PBE run on alpha-moly disilicide [I4/mmm], Sb-for-Si substitution (Sb_Si), on 1 of 18 sublattice sites finished: average DOS within approximately ±0.4 eV of the Fermi level = 0.164 states/eV per atom
PBE run on TiNbSi4 [F222], neutral Si-on-Nb antisite defect (Si_Nb), 36 atoms/cell finished: average DOS within approximately ±0.4 eV of the Fermi level = 0.357 states/eV per atom
vdW-DF-C09 run on ordered PtS0.75Se1.25 [P3m1], P-for-S substitution (P_S) (site 1 of 3), on 1 of 9 sublattice sites finished: average DOS within approximately ±0.4 eV of the Fermi level = 0.179 states/eV per atom
PBEsol run on Ag4Al [R-3m], In-for-Ag substitution (In_Ag) (next to 9 Ag and 3 Al), dopant: In, 6.25% finished: average DOS within approximately ±0.4 eV of the Fermi level = 0.293 states/eV per atom
PBEsol run on fcc cobalt metal, Ni on a lattice site (Ni_Co), dopant: Ni, 3.7% finished: average DOS within approximately ±0.4 eV of the Fermi level = 1.146 states/eV per atom, spin polarisation near the Fermi level = -60.94 %, net magnetic moment of the simulation cell (spin only) = 42.4 Bohr magnetons, highest spin magnetic moment among all atomic sites = 1.614 Bohr magnetons
r²SCAN run on NiRu3GeSi [Pmn2_1] finished: average DOS within approximately ±0.4 eV of the Fermi level = 0.760 states/eV per atom, energy relative to the composition-weighted average of Ni4GeSi and Ru4GeSi in their Pmn21 forms = 33.33 meV/atom
PBE run on TaNbSSe3 [P3m1], neutral S-on-Ta antisite defect (S_Ta) (next to 6 Se), 36 atoms/cell finished: average DOS within approximately ±0.4 eV of the Fermi level = 0.604 states/eV per atom
PBE run on ordered Ta0.8Nb0.2N [P-6m2], C-for-N substitution (C_N) (site 2 of 3), dopant: C, 20% finished: average DOS within approximately ±0.4 eV of the Fermi level = 0.271 states/eV per atom
LDA run on δ′-dititanium nitride finished: average DOS within approximately ±0.4 eV of the Fermi level = 0.496 states/eV per atom
LDA run on In5NAs4 [Cm], neutral As vacancy (site 4 of 4), 30-atom cell finished: average DOS within approximately ±0.4 eV of the Fermi level = 0.144 states/eV per atom
PBEsol+D3 run on Ga2AlPSb2 [P3m1], neutral Sb-site vacancy (V_Sb) (next to 3 Al and 1 Ga), 24 atoms/cell finished: average DOS within approximately ±0.4 eV of the Fermi level = 0.144 states/eV per atom
PBEsol run on ThHg2 [P6_3/mmc] finished: average DOS within approximately ±0.4 eV of the Fermi level = 0.593 states/eV per atom
PBE run on Nb2WMoS8 [P-6m2], Br-for-S substitution (Br_S) (site 1 of 4), on 1 of 24 sublattice sites (remark: doubtful) finished: average DOS within approximately ±0.4 eV of the Fermi level = 0.325 states/eV per atom
r²SCAN run on ordered Zr0.5Ti0.5H [Pmmm], Mn-for-Ti substitution (Mn_Ti), on 1 of 8 sublattice sites finished: average DOS within approximately ±0.4 eV of the Fermi level = 0.460 states/eV per atom, spin polarisation near the Fermi level = -3.49 %, net magnetic moment of the simulation cell (spin only) = 2.985 Bohr magnetons, highest spin magnetic moment among all atomic sites = 3.327 Bohr magnetons
PBEsol run on Pt3Ni5Si8 [Pm], Pd-for-Ni substitution (Pd_Ni) (site 2 of 5), dopant: Pd, 10% finished: average DOS within approximately ±0.4 eV of the Fermi level = 0.300 states/eV per atom
PBE run on CdSiH6 [R-3] finished: average DOS within approximately ±0.4 eV of the Fermi level = 0.094 states/eV per atom
PBEsol run on orthorhombic NiGe [Pnma], (010) surface, 8.7 Å film finished: average DOS within approximately ±0.4 eV of the Fermi level = 0.542 states/eV per atom
LDA run on Mg2CuZnO4 [Pmmm] finished: average DOS within approximately ±0.4 eV of the Fermi level = 0.301 states/eV per atom
PBE run on WTe2 [Pmn21] finished: average DOS within approximately ±0.4 eV of the Fermi level = 0.293 states/eV per atom
PBEsol run on Mn2CuAuIn8 [P422] (remark: not the ground state) finished: average DOS within approximately ±0.4 eV of the Fermi level = 0.617 states/eV per atom, spin polarisation near the Fermi level = -26.87 %, highest spin magnetic moment among all atomic sites = 3.149 Bohr magnetons
PBEsol run on Cu3Ni3SeS5 [P3m1] finished: average DOS within approximately ±0.4 eV of the Fermi level = 0.536 states/eV per atom, energy relative to the composition-weighted average of CuNiS2 and CuNiSe2 in their P3m1 forms = 14.83 meV/atom
r²SCAN run on BaFe2Al9 [P6/mmm] (remark: doubtful) finished: average DOS within approximately ±0.4 eV of the Fermi level = 0.512 states/eV per atom
r²SCAN run on β-Ti3Au, Li-for-Au substitution (Li_Au), on 1 of 8 sublattice sites finished: average DOS within approximately ±0.4 eV of the Fermi level = 1.056 states/eV per atom
PBEsol run on ordered Sn0.25Ge0.75 [P3m1], P-for-Ge substitution (P_Ge) (next to 1 Ge and 3 Sn), on 1 of 27 sublattice sites finished: average DOS within approximately ±0.4 eV of the Fermi level = 0.156 states/eV per atom
r²SCAN run on Cd6SnSb [P4/mmm] (remark: doubtful) finished: average DOS within approximately ±0.4 eV of the Fermi level = 0.405 states/eV per atom
PBE run on hexagonal iron monoselenide [P6_3/mmc], Bi-for-Se substitution (Bi_Se), on 1 of 16 sublattice sites finished: average DOS within approximately ±0.4 eV of the Fermi level = 1.138 states/eV per atom, spin polarisation near the Fermi level = -45.35 %, net magnetic moment of the simulation cell (spin only) = 37.66 Bohr magnetons, highest spin magnetic moment among all atomic sites = 2.484 Bohr magnetons
GFN1-xTB (tight binding) run on anti-CdI2-type Ti2O [P-3m1] finished: average DOS within approximately ±0.4 eV of the Fermi level = 2.349 states/eV per atom
WC run on hcp elemental ruthenium [P6_3/mmc], Au on a lattice site (Au_Ru), dopant: Au, 6.25% finished: average DOS within approximately ±0.4 eV of the Fermi level = 0.891 states/eV per atom
LAK run on TiW [Pm-3m], neutral W-site vacancy (V_W), 32 atoms/cell finished: average DOS within approximately ±0.4 eV of the Fermi level = 1.363 states/eV per atom
PBE run on barium silicide (BaSi2) [P6/mmm], neutral Si self-interstitial (Si_i), 36 atoms/cell finished: average DOS within approximately ±0.4 eV of the Fermi level = 0.518 states/eV per atom
LDA run on Sn2S2TeSe [P3m1] finished: average DOS within approximately ±0.4 eV of the Fermi level = 0.275 states/eV per atom
r²SCAN run on SrAl2Si2 [P-3m1], Sn-for-Al substitution (Sn_Al), on 1 of 12 sublattice sites finished: average DOS within approximately ±0.4 eV of the Fermi level = 0.126 states/eV per atom